Calculated properties

r2SCAN+rVV10 predicts that the As3SbSi2Zn2 (210) surface (C2) has an E_surf of 0.88 J/m².